With B3LYP-D4/C-PCM, we obtain for the first intermediate in the aqueous cleavage of the Si-Ge bond of SiH(GeH3)2-GeH3 (a cluster model of SiGe) by NH2O⁻ (3 further explicit waters, etchant at 1 mol/L, associative path; at this point: adduct) a length of the Si–Ge bond to the leaving group of 2.399 Å, a Si–O distance to the incoming group of 1.881 Å and an entering group–reaction centre–leaving group bond angle of 95 deg.
With RPBE on r2SCAN geometries, we obtain for Ru solute in ScAl (space group Pm$\bar{3}$m) (chemical potentials bounded by the elemental phases or spontaneous vacancy formation, competing compounds not considered) (remark: the same calculation in r2SCAN missed its lab check; may not be converged with the cell's size; this route is in doubt) an activation energy for Sc-vacancy-mediated diffusion at equilibrium under Sc-rich conditions, referenced to the most stable site of 4.02 eV and an activation energy for Sc-vacancy-mediated diffusion at equilibrium under Al-rich conditions, referenced to the most stable site of 1.43 eV.
Calculations on C on Sb's site in BiSbTe3 (space group P2/m) (an ordered alloy) with DD-RSH-CAM yield a shortest C–Te bond length, q = +1 of 2.07 Å, a displacement of C from the lattice site in charge state +1 of 1.35 Å, a shortest C–Te bond length, q = 0 of 2.09 Å, a displacement of C from the lattice site in charge state 0 of 1.30 Å, a shortest C–Te bond length, q = -1 of 2.24 Å and a displacement of C from the lattice site in charge state -1 of 0.57 Å.
Calculations on a Zn atom (bonded to 4 O; 2.37 Å from the defect) at interstitial H (charge -1; as a hydroxyl; nearest metals Zn at 2.4 Å, In at 2.5 Å, Zn at 2.6 Å, In at 2.7 Å and Zn at 2.7 Å) in a-InZnO (In:Zn = 1:2) with HSE06 on r2SCAN geometries (remark: such values missed their lab check; a learned potential made the glass; it may ionize in a larger cell; metals trap two of the electrons, and in HSE06 such forms are almost never as stable as charge +1) yield a ⁶⁷Zn NMR quadrupolar coupling parameter C_Q of -12.4 MHz.
With HSE06, we obtain for C on N's site next to P on Si's site in Si2N2O (space group Cmc21) (charge +1, spin 1/2, about C1 symmetry, nucleus: O with 2 Si at 1.62 to 1.63 Å, 2.82 Å from the atom with the most spin) a N$_{p}$↑ − N$_{p}$↓ in the atom's PAW sphere of 0.016 electrons.
With r2SCAN, we obtain for an In atom (bonded to 6 O; to 5 O without the defect; 2.67 Å from the defect) at two interstitial H from a split H2 (charge 0; as one H on metal and a hydroxyl; the metals nearest to either H are In at 1.8 Å, Ga at 2.3 Å, In at 2.7 Å, In at 2.7 Å and In at 2.8 Å) in a-InGaO (In:Ga = 1:1) (remark: such values missed their lab check, which had only other elements; a learned potential made the glass) a C_Q(¹¹⁵In) of -276 MHz and an EFG asymmetry parameter η of 0.59.
Calculations on a substitutional molybdenum impurity at the aluminum site (MoAl) in wurtzite aluminum nitride (space group P6$_{3}$mc) (charge -1, spin 2, about C1 symmetry, nucleus: Al with 4 N at 1.86 to 1.91 Å, 3.13 Å from the atom with the most spin) with r2SCAN on HSE06 geometries yield a Voronoi atomic spin population ρ of 0.021 electrons.
With r2SCAN+rVV10, we obtain for a rearranged form of fluorinated α-Al2O3(1-102), with terminal F and bridging F, after adsorbing 3.3 HF per nm² (1.22 nm² slab cell) (remark: a rebuilt layer, which a real surface needn't reach) a pre-modification mean Bader charge, lifted surface O bonded to 1 added H of -1.71 e, an average Bader charge after modification on lifted surface O bonded to 1 added H of -1.53 e, an average pre-modification O–Al bond distance over the unbroken backbonds of lifted surface O coordinated to 1 added H of 1.823 Å and an average length of the remaining back bonds to Al on the modified surface, for lifted surface O binding 1 added H of 1.799 Å.
Calculations on sulfur on a lattice site neighboring gold on a lattice site (SSi–AuSi) in diamond cubic silicon (spin state with total moment 1 μB for defect charge 0 and 0 μB for defect charge -1) with DD-r2SCAN (remark: such values missed their lab check) yield a lattice relaxation energy in charge state 0, starting from the relaxed structure of charge state -1 of 0.14 eV, an electron–phonon coupling strength (Huang–Rhys factor) in charge state 0, from the geometry of charge state -1 of 8.9, an effective phonon energy ħΩ in charge state 0, along the 0/-1 configuration coordinate of 16 meV, a lattice relaxation energy in charge state -1, starting from the relaxed structure of charge state 0 of 0.12 eV, an electron–phonon coupling strength (Huang–Rhys factor) in charge state -1, from the geometry of charge state 0 of 8.1 and an effective phonon energy ħΩ in charge state -1, along the 0/-1 configuration coordinate of 15 meV.
With PBEsol ΔSCF on r2SCAN+rVV10 geometries, we obtain for a Cl atom (bonded to P; one of 2 alike) of intact adsorbed PCl3 on bare Rh(111) (coverage 1.01 per nm²) (remark: not checked against measurements; at best metastable, as a reacted form is lower) a Cl 2p3/2 binding energy shift relative to Cl bonded to P in gas-phase PCl$_{3}$ (work function of the adsorbate-free surface added) of -1.98 eV.
With r2SCAN, we obtain for a Ga atom (bonded to 4 O; to 5 O without the defect; 2.24 Å from the defect) at an O vacancy (charge +2; the missing O was bonded to 3 Ga; nearest metals Ga at 2.0 Å, Ga at 2.2 Å, Ga at 2.6 Å, Ga at 3.1 Å and Ga at 3.4 Å) in amorphous Ga$_{2}$O$_{3}$ (remark: not checked against measurements; a learned potential made the glass; without the cell's charged background, about 0.2 eV higher per unit of positive charge; with the core hole its sign may differ) an initial-state Ga 1s core-level binding energy shift relative to the Ga average in the defect-free film of 0.52 eV and a defect-induced initial-state shift in the Ga 1s binding energy of the same atom of 0.66 eV.
With transition-state theory on r2SCAN+rVV10 with PBEsol's prefactor, we obtain for a single Bi atom adsorbed on Ti(0001) (remark: this method missed its lab check on barriers; only a scale, as the barrier is under 3 kT) a hop frequency per pathway in the easiest direction at 25 °C of 1.7e+11 s⁻¹, a hop frequency per pathway in the easiest direction at 100 °C of 2.4e+11 s⁻¹, a hop frequency per pathway in the easiest direction at 250 °C of 3.8e+11 s⁻¹ and a hop frequency per pathway in the easiest direction at 400 °C of 4.8e+11 s⁻¹.